First-principles data

With ωB97M-V/SMD//B3LYP-D4 with no outer waters, we obtain for aqueous [B(H3SiO4)(OH)2] (trigonal planar, singlet, ligand bound by 1 O, protonated at O ×3; ligand, in any protonation state: silicate) a B charge in Knizia's intrinsic atomic orbital scheme of 0.99 e, a H3SiO4 ligand charge (IAO) of -0.36 e, a mean IAO partial charge on the OH ligands of -0.32 e and a partial charge on the most positive H atom from intrinsic atomic orbital analysis of 0.428 e. Calculations on [B(C2H3O2)(OH)3]− in water (tetrahedral, singlet, ligand bound by 1 carboxyl O; ligand, in any protonation state: acetate) with ωB97M-V/SMD//B3LYP-D4 with no outer waters yield a B charge in Knizia's intrinsic atomic orbital scheme of 0.90 e, an intrinsic atomic orbital charge on the acetate ligand of -0.56 e, a mean IAO partial charge on the OH ligands of -0.45 e and a partial charge on the most positive H atom from intrinsic atomic orbital analysis of 0.390 e.